{"compound": "4H-SiC", "space_group": "P63mc", "system": "Sc on Si's site next to a vacancy of C, 4H polytype, charge -2, spin 1/2, on the hexagonal site of C and the quasi-cubic site of Si, about Cs symmetry, nucleus: Sc with 4 C at 2.18 to 2.95 Å, part of the defect and with the most spin", "method": "DD-PBE0 on HSE06 geometries", "remark": "not checked against measurements", "scandium-45 quadrupole coupling constant (QCC) [MHz]": -1.42}
{"compound": "the reaction SiCl3F* → SiCl2F* + Cl* on Ni/Si-terminated NiSi(010) (axes b < a < c)", "method": "harmonic transition-state theory on r²SCAN+rVV10//rev-vdW-DF2", "remark": "the same calculation in rev-vdW-DF2 missed its lab check on barriers", "lg(k_fwd/s⁻¹) at 200 °C": 5.6, "lg(k_fwd/s⁻¹) at 300 °C": 6.8, "lg(k_fwd/s⁻¹) at 400 °C": 7.5, "log10 of the backward rate constant in site⁻¹ s⁻¹ at 300 °C and unit coverages": -4.9, "base-10 logarithm of the reactive sticking coefficient at 300 °C": -5.9}
{"compound": "amorphous In-Zn oxide (In:Zn = 1:5)", "system": "O atom (bonded to 2 In and 2 Zn; 3.27 Å from the defect) at an O vacancy (charge 0; the missing O was bonded to 2 In and 2 Zn; nearest metals In at 1.5 Å, Zn at 2.0 Å, In at 2.5 Å, Zn at 2.5 Å and Zn at 3.3 Å)", "method": "r²SCAN", "remark": "not checked against measurements; a learned potential made the glass; includes a lasting rearrangement of the glass; with the core hole its sign may differ", "O 1s binding energy shift without final-state effects, relative to the O average in the defect-free film [eV]": 0.30, "initial-state ΔBE(O 1s) vs. the same atom without the defect [eV]": 0.08}
{"compound": "quartz (silica)", "space_group": "P3_221", "system": "oxygen–zirconium complex (O_i–Zr_Si), total magnetic moment 1 μB for q = +1 and 0 μB for q = 0", "method": "HSE06", "remark": "it has rearranged away from the named sites; one vibration describes it poorly; such values missed their lab check", "S_HR in charge state +1, from the geometry of charge state 0": 64, "effective phonon frequency ħΩ for charge state +1 in the +1/0 configuration coordinate diagram [meV]": 24, "S_HR in charge state 0, from the geometry of charge state +1": 100, "effective phonon frequency ħΩ for charge state 0 in the +1/0 configuration coordinate diagram [meV]": 26, "full width at half maximum of the emission band at 0 K for electron capture at charge +1 [eV]": 0.51}